Simulation summary

compound	space group	case	theory	remark	isotropic ²⁷Al hyperfine coupling a [MHz]	axial ²⁷Al hyperfine coupling b (A∥ = a + 2b) [MHz]
theta-aluminum oxide	C2/m	Al vacancy defect (VAl), charge +1, spin 1, on the Al site with 4 O at a mean 1.77 Å, about C1 symmetry, nucleus: Al with 6 O at 1.84 to 2.00 Å, 1.89 Å from the atom with the most spin, mean of 2 alike	r2SCAN on HSE06 geometries	the state is in doubt; the isotropic part lacks core polarization	-12.3	0.51
wurtzite aluminum nitride	P6₃mc	Si on the Al site (SiAl), charge 0, spin 1/2, about Cs symmetry, nucleus: Al with 4 N at 1.88 to 1.90 Å, 3.15 Å from the atom with the most spin	PBEsol on HSE06 geometries	this charge is never the stable one; the isotropic part lacks core polarization	72.7	1.85